| formula | symmetry | case | method | remark | result |
|---|---|---|---|---|---|
| Ni2Si | Fm-3m | (111) surface, 15.2 Å film | DFT-PBEsol | - | mean density of states in a window of roughly ±0.2 eV centred on E<sub>F</sub> 0.608 states/eV per atom |
| tetragonal MgZr<sub>4</sub>Zn intermetallic | P4/mmm | (110) facet, 4.4 Å thick | DFT (LDA) | - | mean density of states in a window of roughly ±0.2 eV centred on E<sub>F</sub> 1.302 states/eV per atom |
| CaAuZn<sub>2</sub> intermetallic | - | (010) film, ca. 10 Å thick, in the ordered crystal's own setting, outermost Ca sites occupied by Sr | WC | - | mean density of states in a window of roughly ±0.2 eV centred on E<sub>F</sub> 0.579 states/eV per atom |
| rhombohedral lutetium bismuth oxide (LuBiO<sub>2</sub>) | R-3m | - | DFT-HSE06 | - | mean density of states in a window of roughly ±0.2 eV centred on E<sub>F</sub> 0.099 states/eV per atom |
| Mn3N | P-6m2 | (11-20) surface, 3.8 Å film | DFT-PBEsol | doubtful | mean density of states in a window of roughly ±0.2 eV centred on E<sub>F</sub> 0.942 states/eV per atom; spin polarization ratio near the Fermi energy 29.75 %; largest on-site spin moment 3.453 μ_B |
| tetragonal NiAu intermetallic | P4/nmm | (001) facet, 20.8 Å thick | DFT-PBEsol | - | mean density of states in a window of roughly ±0.2 eV centred on E<sub>F</sub> 1.087 states/eV per atom; spin polarization ratio near the Fermi energy -61.78 %; largest on-site spin moment 0.525 μ_B; μ<sub>orb</sub> of the most magnetic element 0.054 μ_B |
| Ca<sub>3</sub>Mg<sub>4</sub>Y<sub>2</sub> intermetallic | - | (0001) film, thickness t ≈ 10 Å (ordered-cell indices) | SCAN+rVV10 | - | mean density of states in a window of roughly ±0.2 eV centred on E<sub>F</sub> 0.999 states/eV per atom |
| tetragonal HfZr<sub>2</sub>Cu intermetallic | P4/mmm | (110) facet, 6.7 Å thick | mBEEF | - | mean density of states in a window of roughly ±0.2 eV centred on E<sub>F</sub> 1.419 states/eV per atom |
| trigonal Ti<sub>2</sub>TaC<sub>2</sub>N (10-10) surface | P-3m1 | 8.0 Å thick | DFT-r2SCAN | - | mean density of states in a window of roughly ±0.2 eV centred on E<sub>F</sub> 0.413 states/eV per atom |
| cubic MgAu<sub>2</sub>Sn intermetallic | Fm-3m | - | DFT-PBEsol | - | mean density of states in a window of roughly ±0.2 eV centred on E<sub>F</sub> 0.283 states/eV per atom; avg. Fermi velocity v<sub>F</sub> 11.15 10⁵ m/s; C11 93.68 GPa; C12 94.16 GPa; C44 12.76 GPa |
| trigonal Ni<sub>2</sub>AgCuIn<sub>2</sub> intermetallic | P3m1 | (11-20) facet, 4.3 Å thick | DFT-r2SCAN | - | mean density of states in a window of roughly ±0.2 eV centred on E<sub>F</sub> 0.688 states/eV per atom |
| cubic MgPtCuIn intermetallic | F-43m | (110) facet, 6.7 Å thick | HSEsol | - | mean density of states in a window of roughly ±0.2 eV centred on E<sub>F</sub> 0.363 states/eV per atom |
| HfZrN2 | C2/m | (010) surface, 7.9 Å film | WC | - | mean density of states in a window of roughly ±0.2 eV centred on E<sub>F</sub> 0.556 states/eV per atom |
| tetragonal tantalum arsenide (Ta<sub>3</sub>As) | I-4 | (100) facet, 12.9 Å thick | DFT-HSE06 | - | mean density of states in a window of roughly ±0.2 eV centred on E<sub>F</sub> 0.456 states/eV per atom |
| Ta4VGe3 | I4/mcm | (101) surface, 11.1 Å film | DFT-PBEsol | - | mean density of states in a window of roughly ±0.2 eV centred on E<sub>F</sub> 0.554 states/eV per atom |
| trigonal AsTe<sub>2</sub> (10-10) surface | P-3m1 | 14.3 Å thick | DFT-r2SCAN | doubtful | mean density of states in a window of roughly ±0.2 eV centred on E<sub>F</sub> 0.482 states/eV per atom |
| Ti2TaW2Mo4 | C2/m | (001) surface, 6.7 Å film | DFT-HSE06 | - | mean density of states in a window of roughly ±0.2 eV centred on E<sub>F</sub> 0.821 states/eV per atom |
| monoclinic Pd<sub>2</sub>Au<sub>5</sub>Ag<sub>2</sub> intermetallic | C2/m | (100) facet, 8.5 Å thick | rev-vdW-DF2 | - | mean density of states in a window of roughly ±0.2 eV centred on E<sub>F</sub> 0.282 states/eV per atom |
| trigonal La<sub>2</sub>Pt<sub>3</sub>PdSn<sub>2</sub> intermetallic | P3m1 | (11-20) facet, 11.5 Å thick | r2SCAN+SOC | - | mean density of states in a window of roughly ±0.2 eV centred on E<sub>F</sub> 0.632 states/eV per atom |
| trigonal IrCo intermetallic | P-3m1 | (10-11) facet, 4.4 Å thick | DFT-r2SCAN | - | mean density of states in a window of roughly ±0.2 eV centred on E<sub>F</sub> 1.072 states/eV per atom; spin polarization ratio near the Fermi energy -15.73 %; largest on-site spin moment 2.162 μ_B |
| orthorhombic TaPd<sub>2</sub> intermetallic | Immm | (100) facet, 7.1 Å thick | mBEEF | - | mean density of states in a window of roughly ±0.2 eV centred on E<sub>F</sub> 0.750 states/eV per atom |
| Rb2TcCl2I4 | C2/m | (110) surface, 18.3 Å film | DFT-r2SCAN | - | mean density of states in a window of roughly ±0.2 eV centred on E<sub>F</sub> 1.421 states/eV per atom |
| hexagonal Ti<sub>3</sub>Ir<sub>2</sub>Zn<sub>3</sub> intermetallic | P-62m | (10-10) facet, 12.0 Å thick | r2SCAN+SOC | - | mean density of states in a window of roughly ±0.2 eV centred on E<sub>F</sub> 0.722 states/eV per atom |
| orthorhombic calcium aluminum silicide (Ca<sub>2</sub>AlSi) | Amm2 | (010) facet, 19.9 Å thick | DFT-r2SCAN | - | mean density of states in a window of roughly ±0.2 eV centred on E<sub>F</sub> 0.372 states/eV per atom |
| B19 MoRh (001) surface | - | 4.8 Å thick | optB88-vdW | - | mean density of states in a window of roughly ±0.2 eV centred on E<sub>F</sub> 1.331 states/eV per atom |
| monoclinic calcium platinum silicide (Ca<sub>3</sub>Pt<sub>4</sub>Si<sub>2</sub>) | C2/m | - | optB88-vdW | - | mean density of states in a window of roughly ±0.2 eV centred on E<sub>F</sub> 0.526 states/eV per atom |
| tetragonal TaNb<sub>9</sub> intermetallic | P4/mmm | (101) facet, 9.6 Å thick | HISS | - | mean density of states in a window of roughly ±0.2 eV centred on E<sub>F</sub> 0.822 states/eV per atom |
| monoclinic vanadium nickel germanide (VNiGe) | P2<sub>1</sub>/m | - | BLYP | - | mean density of states in a window of roughly ±0.2 eV centred on E<sub>F</sub> 0.586 states/eV per atom |
| orthorhombic Ca<sub>2</sub>PdCuAl<sub>4</sub> intermetallic | Amm2 | (010) facet, 8.3 Å thick | DFT-HSE06 | - | mean density of states in a window of roughly ±0.2 eV centred on E<sub>F</sub> 0.448 states/eV per atom |
| tetragonal zirconium titanium niobium nitride (Zr<sub>2</sub>TiNb<sub>2</sub>N<sub>5</sub>) | I4mm | - | DFT-r2SCAN | doubtful | mean density of states in a window of roughly ±0.2 eV centred on E<sub>F</sub> 0.405 states/eV per atom |
| SiTe | R-3m | sheet, 1 layer | DFT-HSE06 | - | mean density of states in a window of roughly ±0.2 eV centred on E<sub>F</sub> 0.080 states/eV per atom |
| hexagonal Mg<sub>3</sub>RhCu<sub>2</sub>In<sub>3</sub> intermetallic | P-62m | (10-10) facet, 6.6 Å thick | DFT-r2SCAN | - | mean density of states in a window of roughly ±0.2 eV centred on E<sub>F</sub> 0.401 states/eV per atom |